Simulation summary

the H-elimination step cyclo[CH(O)CHCHCHCHCH]* → cyclo[CCH(O)CHCHCHCH]* + H* on an Mo(111) slab was studied in optB88-vdW//rev-vdW-DF2 (remark: not checked against measurements), where its reaction energy E_rxn, non-interacting separate adsorbates equals -0.20 eV.
Within rev-vdW-DF2, CC(O)O(a) → CO2(a) + C(a) on the ruthenium (0001) surface (remark: not checked against measurements) is found to have a reaction energy E_rxn, non-interacting separate adsorbates of -0.34 eV.